With PBEsol, we obtain for Br2 Cl4 K2 Mo1 (C2/m) an E<sub>form</sub> of -1.38 eV atom⁻¹.